First-principles data

MACE-MPA-0 (machine-learned potential) run on LaLuTa2O8 (space group C2, monoclinic) finished: compression modulus = 144 GPa
r²SCAN+D3(BJ) run on HfSnS4 (space group P-3m1, trigonal), +1.6% uniaxial deformation along [11-20], cell otherwise fixed (remark: doubtful) finished: hole effective mass (harmonic mean over directions) = 0.938 m₀